TiMo2Ga2 (100) (P4/mbm, No. 127), thickness t = 16.7 Å
functional: LDA
remark: doubtful: it includes the strain energy of another functional's geometry
E_surf: 2.95 J/m^2

TaNbMo2 (P4/mmm, No. 123)
functional: r2SCAN
a-axis length: 3.216 Å
lattice parameter c: 6.436 Å

Mg4Zn3NiO8 (P3m1)
functional: SevenNet-0 (machine-learned potential)
cell volume per atom: 12.2 Å^3/atom

VHfTaC3 (100) (I4mm, No. 107), thickness t = 4.7 Å
functional: HSE06
density of electronic states g(E) within roughly 0.2 eV on either side of the Fermi level: 0.279 states/eV per atom

beta-PbO2, C_O, 1 of 16 replaced
functional: PBEsol
substitution energy: 6.77 eV

ZrNb3C2N2 (P4/mmm)
functional: r2SCAN
theoretical energy band gap: 0.00 eV

PtTa2Se6, neutral Pt_Se (site 2 of 3) in a sheet, periodic cell with 27 atoms
functional: r2SCAN+D3(BJ)-ATM
density of electronic states g(E) within roughly 0.4 eV on either side of the Fermi level: 0.153 states/eV per atom

MgRh2 (P63/mmc), (10-10) surface, 13.2 Å film
functional: HSE06
remark: doubtful: it includes the strain energy of another functional's geometry
E_surf: 1.64 J/m^2

Mg2Ag5Cu (Pbam, No. 55)
functional: r2SCAN+SOC
density of electronic states g(E) within roughly 0.4 eV on either side of the Fermi level: 0.276 states/eV per atom

Sc3In2Te6 (C2/m, No. 12)
functional: r2SCAN+D3(BJ)-ATM
remark: doubtful: it includes the strain energy of another functional's geometry
heat of formation: -1.08 eV per atom

Rh2In3 (P-3m1), (0001) surface, 10.9 Å film
functional: HSE06
remark: doubtful: it includes the strain energy of another functional's geometry
E_surf: 1.00 J/m^2

Zr2TaNbNi4Ge8 (I4mm, No. 107)
functional: PBEsol
cell volume per atom: 15.1 Å^3/atom

NiPdPt6Ge4 (Pm, No. 6)
functional: r2SCAN
transverse wave speed cT in a polycrystalline solid: 1.290 km/s
Debye temperature ΘD from the average sound velocity: 175.8 K

Cs3MnF7 (P4/mbm, No. 127), K_Cs (10-fold site), 1 of 12 replaced
functional: r2SCAN
a-axis length: 8.294 Å
lattice parameter c: 6.182 Å
average distance from the dopant site to its 10 nearest neighbors: 2.983 Å
change in average atomic volume: -1.849 %

Mg14CuAl (P-6m2, No. 187), neutral Al_Mg (next to 12 Mg), supercell size: 48 atoms, reference: pure elements
functional: HSE06
remark: doubtful: it includes the strain energy of another functional's geometry
E_f: -0.08 eV

chalcopyrite CuInS2 (I-42d, No. 122), Ca_In, 1 of 8 replaced
functional: r2SCAN
a-axis length: 5.521 Å
lattice parameter c: 11.27 Å
average distance from the dopant site to its 4 nearest neighbors: 2.657 Å
change in average atomic volume: 1.205 %

A-site-ordered perovskite YCr4Cu3O12, neutral Y_Cu, supercell size: 40 atoms, reference: pure elements
functional: PBEsol
E_f: -6.06 eV

TaMo3Ge4Si4 (Pm), As substituting for Si (next to 3 Ge, 3 Mo, 2 Si and 2 Ta), 1 in 8
functional: HSE06
substitution energy: -0.11 eV

Nb2V3Fe (10-10) (P63/mmc, No. 194), thickness t = 12.9 Å
functional: PET-OMat-S (machine-learned potential)
E_surf: 2.56 J/m^2

Ta3NbP4 (Imm2), neutral P vacancy (next to 1 Nb and 5 Ta), 32-atom cell, from the pure elements
functional: r2SCAN
E_f: 4.45 eV

Ag4CuS2 (R-3m), (0001) surface, 14.2 Å film
functional: LDA
remark: doubtful: the average over energy may be far from the value at the Fermi level itself, and can even change the other way
density of electronic states g(E) within roughly 0.2 eV on either side of the Fermi level: 0.404 states/eV per atom

C15 TiCo2 (Fd-3m), Ge substituting for Co, 1 in 16
functional: PBEsol
substitution energy: -0.84 eV

Rh2Pt (P-3m1, No. 164), neutral v_Pt, 27-site supercell, μ_Pt at the Pt-rich limit
functional: TM
remark: doubtful: it includes the strain energy of another functional's geometry
E_f: 1.82 eV

ScZr3Pd12 (P4/mmm, No. 123), neutral Zr_Pd (site 1 of 5), supercell size: 32 atoms, reference: pure elements
functional: PBEsol
E_f: 2.39 eV

NbRuPt2 (P4/mmm, No. 123)
functional: HSE12
density of electronic states g(E) within roughly 0.4 eV on either side of the Fermi level: 0.425 states/eV per atom

MgNiO3 (Pnma), (100) surface, 5.1 Å film
functional: r2SCAN+rVV10
E_surf: 1.74 J/m^2

Sc3In5 (Cmmm, No. 65), neutral Sc_In (site 3 of 3), periodic cell with 32 atoms
functional: r2SCAN
average nearest-neighbor outward relaxation at the defect site: -0.019 Å
largest displacement of a host atom: 0.090 Å

Hf2ZrPdNiCuAl3 (Pm, No. 6)
functional: r2SCAN
average distance from Zr to its 11 nearest neighbors: 2.931 Å
average distance from Hf to its 11 nearest neighbors: 2.921 Å

La2PdAgGe2 (P-6m2, No. 187), neutral v_Pd, supercell size: 24 atoms, reference: pure elements
functional: r2SCAN+SOC
remark: doubtful: it includes the strain energy of another functional's geometry
E_f: 1.72 eV

Ti2Si3 (P63/mmc, No. 194), Mn_Ti, 1 of 16 replaced
functional: PBEsol
substitution energy: 1.25 eV

Nb3AsP2 (100) (Fdd2, No. 43), thickness t = 5.9 Å
functional: PBEsol
E_surf: 2.34 J/m^2

YNi2SiP (I4mm, No. 107)
functional: r2SCAN
heat of formation: -1.03 eV per atom